Relaxed structures from a DFT study of these cases:
- an inhibitor layer of aniline (bound by aniline → C6H6N* + ½ H2) on bare cubic TaN(100), distorted
- a full inhibitor layer of aniline (bound by aniline → C6H6N* + ½ H2) on bare cubic TaN(100), distorted

They can include metastable forms and reference structures, such as a clean host or a free molecule. Learned potentials proposed many of the starting structures, and made any amorphous part.

A slab (C36H36N54Ta48), relaxed in r2SCAN+rVV10 with the first 32 atoms held:
174
Lattice="12.4087 0 0 0 12.4087 0 0 0 25" pbc="T T F"
N 0 0 6
N 3.102 0 6
N 6.204 0 6
N 9.306 0 6
Ta 1.551 1.551 6
Ta 4.653 1.551 6
Ta 7.755 1.551 6
Ta 10.858 1.551 6
N 0 3.102 6
N 3.102 3.102 6
N 6.204 3.102 6
N 9.306 3.102 6
Ta 1.551 4.653 6
Ta 4.653 4.653 6
Ta 7.755 4.653 6
Ta 10.858 4.653 6
N 0 6.204 6
N 3.102 6.204 6
N 6.204 6.204 6
N 9.306 6.204 6
Ta 1.551 7.755 6
Ta 4.653 7.755 6
Ta 7.755 7.755 6
Ta 10.858 7.755 6
N 0 9.306 6
N 3.102 9.306 6
N 6.204 9.306 6
N 9.306 9.306 6
Ta 1.551 10.858 6
Ta 4.653 10.858 6
Ta 7.755 10.858 6
Ta 10.858 10.858 6
Ta 0.181 0.02 8.136
N 4.684 1.397 8.104
N 10.844 1.363 8.054
N 1.559 1.748 8.058
N 7.744 1.729 8.068
Ta 12.214 3.089 8.146
N 1.528 4.505 8.102
N 7.802 4.465 8.052
N 10.864 4.834 8.069
N 4.605 4.859 8.053
N 4.663 7.591 8.082
N 10.817 7.576 8.073
N 7.734 7.922 8.109
N 1.597 7.958 8.051
N 1.551 10.69 8.071
N 7.763 10.668 8.062
N 10.89 11.018 8.106
N 4.646 11.053 8.06
Ta 6.4 12.387 8.143
Ta 3.248 3.125 8.236
Ta 6.044 3.169 8.156
Ta 6.342 6.172 8.19
Ta 0.155 6.261 8.161
Ta 6.019 9.325 8.151
Ta 12.268 9.263 8.171
Ta 9.158 0.003 8.257
Ta 9.461 3.088 8.292
Ta 2.974 6.237 8.28
Ta 9.166 6.201 8.28
Ta 3.26 9.318 8.295
Ta 9.442 9.303 8.265
Ta 2.945 12.4 8.271
Ta 1.639 1.524 10.244
Ta 4.589 1.608 10.174
Ta 1.648 4.712 10.196
Ta 7.819 7.692 10.203
Ta 10.76 10.757 10.2
N 12.373 0.039 10.314
Ta 7.831 1.433 10.276
Ta 10.856 1.603 10.348
N 6.246 3.004 10.344
N 0.058 3.12 10.339
Ta 7.726 4.648 10.252
Ta 10.772 4.567 10.267
Ta 1.532 7.719 10.271
Ta 4.597 10.804 10.27
N 6.174 12.404 10.331
Ta 4.706 4.613 10.366
N 12.404 6.108 10.372
N 6.191 6.27 10.436
Ta 10.894 7.751 10.366
Ta 4.576 7.866 10.423
N 6.237 9.307 10.36
N 0.013 9.362 10.39
Ta 7.824 10.879 10.35
Ta 1.575 10.992 10.388
N 3.203 0.034 10.549
N 3.083 3.139 10.536
N 9.206 3.078 10.524
N 2.963 9.347 10.514
N 9.425 12.384 10.518
N 3.154 6.204 10.572
N 9.317 6.177 10.563
N 9.276 9.239 10.59
N 7.728 1.223 12.521
N 1.676 1.44 12.496
N 11.038 4.355 12.506
H 12.044 4.56 12.536
N 7.464 4.764 12.517
N 1.337 7.48 12.507
N 4.551 10.727 12.504
C 10.862 1.868 12.574
C 5.044 4.18 12.564
H 7.429 5.779 12.641
C 11.23 7.545 12.583
C 4.483 8.239 12.629
C 7.682 11.129 12.558
C 1.279 11.392 12.581
H 1.959 6.7 12.733
H 8.641 1.586 12.818
H 2.535 1.908 12.783
H 0.912 2.06 12.781
H 5.453 11.109 12.804
H 3.84 11.404 12.788
H 7.041 1.891 12.873
H 1.812 8.286 12.925
H 7.616 9.013 12.92
H 0.347 9.509 12.933
H 2.982 3.796 12.999
H 8.311 4.454 12.992
H 10.621 5.145 13.005
H 9.131 7.633 13.03
H 10.769 12.162 12.983
H 4.482 6.156 13.107
C 10.803 3.11 13.239
C 6.298 4.201 13.203
C 0.057 7.29 13.209
C 4.331 9.488 13.25
C 7.539 12.355 13.226
C 1.499 0.196 13.252
C 10.717 0.748 13.418
C 3.994 3.744 13.398
C 10.117 7.429 13.44
C 7.561 9.995 13.383
C 0.741 10.391 13.41
C 4.373 7.15 13.512
C 6.5 3.773 14.514
C 0.164 6.9 14.545
C 7.254 0.034 14.587
C 1.411 0.33 14.636
C 10.544 3.227 14.604
C 4 9.638 14.593
C 4.164 3.317 14.712
C 7.311 10.055 14.748
C 10.458 0.839 14.782
C 10.198 7.065 14.781
C 0.592 10.507 14.787
H 7.499 3.811 14.945
C 4.085 7.269 14.869
H 7.143 1.011 15.047
H 1.15 6.721 14.965
H 3.854 10.636 14.996
H 1.606 1.298 15.09
H 10.511 4.213 15.059
H 3.307 3.002 15.299
C 5.434 3.306 15.274
C 11.44 6.779 15.339
H 7.203 9.141 15.322
C 10.351 2.087 15.379
H 9.298 7.007 15.385
C 3.865 8.527 15.414
H 0.163 9.685 15.351
C 7.138 11.292 15.356
C 0.992 11.675 15.422
H 10.326 12.344 15.364
H 4.013 6.375 15.481
H 5.593 2.968 16.29
H 10.138 2.18 16.438
H 11.531 6.481 16.377
H 6.912 11.364 16.413
H 3.601 8.65 16.458
H 0.914 11.786 16.497
